DFT results

NaInS2 (R-3m, #166)
functional: r2SCAN
binding energy of a hydrogen-like donor: 44.7 meV
orbital radius of a hydrogen-like donor: 12.2 Å
static permittivity that screens a point charge: 13.3

Ir2Ge5 (100) (C2/c, #15)
functional: the study of adsorption in BEEF-vdW (on RPBE's structures)
spread of the adsorption energy of H over BEEF-vdW's ensemble: 0.09 eV
spread of the adsorption energy of CO over BEEF-vdW's ensemble: 0.17 eV
spread of the adsorption energy of H less that of CO over BEEF-vdW's ensemble: 0.11 eV